Within r2SCAN+rVV10 with HSE06 band edges, Al(Sn) in orthorhombic Ba1 S3 Sn1 (Pnma, No. 62) (optimal growth conditions for forming the defect) is found to have a ΔE_f(q = +1) with the Fermi energy at the VBM of 0.91 eV, a ΔE_f(q = 0) with the Fermi energy at the VBM of 1.37 eV and a ΔE_f(q = -1) with the Fermi energy at the VBM of 1.86 eV.
the rhombohedral Er1 Li1 Se2(101̄7) surface (R3̄m, No. 166) (top layer half a layer of Li, then Se, from the bulk band edges) was studied in DFT (r2SCAN) (remark: 4f levels left out), where its E_vac − E_CBM equals 3.2 eV.